Calculated properties

compound & symmetry & case & theory & partial charge on iron from Bader analysis [e] & minimum Fe-Si distance [Å] & Fe magnetic moment [μ_B] & expansion perpendicular to the sheet [Å] \\
\hline
Si & Fd$\bar{3}$m & brittle cleavage on a (111) plane containing an interstitial iron layer, iron sheet concentration 1.95/nm², equivalent to 1 in every 4 primitive planar cells, neutral supercell, to be split at an interlayer distance of 2.36 Å, Fe in the still intact crystal & r2SCAN & 0.18 & 2.378 & 1.92 & 0.00 \\